Computed values

Task: estimate the r2SCAN meta-GGA result for La2PdSi3 (space group C2).
Answer: length of lattice vector a 6.025 Å, b-axis lattice constant 14.48 Å, unit-cell edge length c 4.170 Å, theoretical density 5.924 g/cm^3, mean nearest-neighbor separation 2.663 Å and Pd–neighbour distance averaged over the 3 closest atoms 2.461 Å

Task: estimate the r2SCAN meta-GGA result for Mg3Zn4O7 (space group R3m) (+1% biaxial strain in the (0001) plane).
Answer: length of lattice vector a 3.257 Å, unit-cell edge length c 54.69 Å, theoretical density 4.426 g/cm^3, mean nearest-neighbor separation 1.975 Å, shortest center-to-vertex distance in the Mg coordination polyhedron 1.974 Å and longest center-to-vertex distance in the Mg coordination polyhedron 1.986 Å